Computed values

## Lu2Zn17 intermetallic (#166)
SevenNet-0 (machine-learned potential) results
enthalpy of formation: -0.21 eV per atom

## bismuth indium nitride Bi2InN3 (#139)
PET-OMAD-S (machine-learned potential) results
enthalpy of formation: 0.50 eV per atom

## Ti13Co8Al9 (R3m)
DFT (PBE) results
enthalpy of formation: -0.52 eV per atom

## GeMo3C3Sn (#156)
PET-OMat-S (machine-learned potential) results
remark: doubtful: it includes the strain energy of another functional's geometry
enthalpy of formation: 0.35 eV per atom

## SrPbTiSnO6 (#47)
PW91 results
enthalpy of formation: -2.32 eV per atom

## Sn2S3Se (Cm), Cm order with 38% unlike pairs
PBE+D3(BJ) results
enthalpy of formation: -0.50 eV per atom

## GeSb2Se2Te2 (Imm2)
SCAN results
remark: doubtful: it includes the strain energy of another functional's geometry
enthalpy of formation: -0.06 eV per atom

## TiTaSi4 (Amm2)
LAK results
remark: doubtful: it includes the strain energy of another functional's geometry
enthalpy of formation: -0.29 eV per atom

## Sn3Ge5 (P3m1)
PET-OMat-S (machine-learned potential) results
enthalpy of formation: 0.08 eV per atom

## ordered MgSn0.5Ge0.5O3 (#146)
DFT (r2SCAN) results
enthalpy of formation: -2.34 eV per atom

## tantalum tungsten silicide TaW3Si8 (#12)
DFT (PBE) results
enthalpy of formation: -0.35 eV per atom

## ordered Sr0.5Ca1.5ZnP2 (#38)
DFT (PBEsol) results
enthalpy of formation: -0.83 eV per atom

## ordered Sr0.5Ca0.5ZrO3 (#44)
DFT (LDA) results
enthalpy of formation: -3.71 eV per atom

## GePb4 (#166)
TPSS results
remark: doubtful: it includes the strain energy of another functional's geometry
enthalpy of formation: 0.37 eV per atom

## VGe2As (R3m)
DFT (PBEsol) results
remark: doubtful: it includes the strain energy of another functional's geometry
enthalpy of formation: 0.10 eV per atom

## Cs2Sr8Si3S5 (#42)
DFT (PBE) results
enthalpy of formation: -0.95 eV per atom

## PbGeCSi (#160)
DFT (LDA) results
remark: doubtful: it includes the strain energy of another functional's geometry
enthalpy of formation: 0.29 eV per atom

## Be2Cd2HgSe5 (P3m1)
DFT (PBE) results
enthalpy of formation: -0.47 eV per atom

## In8P7As (Cm)
DFT (PBE) results
remark: doubtful: it includes the strain energy of another functional's geometry
enthalpy of formation: -0.12 eV per atom

## chromium manganese arsenide Cr11MnAs7 (#6)
DFT (PBE) results
enthalpy of formation: -0.04 eV per atom

## niobium chromium nitride Nb3Cr2N5 (#12)
DFT (PBE) results
enthalpy of formation: -0.74 eV per atom

## RuZrTiN3 (P3m1)
DFT (PBEsol) results
enthalpy of formation: -1.12 eV per atom

## NaGaSeTe (#160)
r2SCAN+D3(BJ) results
enthalpy of formation: -0.17 eV per atom

## ordered In0.5Al0.5P0.5As0.5 (#25)
SCAN results
remark: doubtful: it includes the strain energy of another functional's geometry
enthalpy of formation: -0.49 eV per atom